| compound | system | method | mean length of the bonds involved in the stretch [Å] |
|---|---|---|---|
| α-cristobalite SiO2(101) surface with 4.9 single silanol groups per nm² | band of the O-H stretch of weakly hydrogen-bonded OH bonded to Si (the higher in wavenumber of 2 such; 3 modes per cell) at the reacting site before the step O-H* + Si(nPr)(OMe)3 → O-Si(nPr)(OMe)2* + MeOH, 1.6 nm² cell | rev-vdW-DF2 | 0.976 |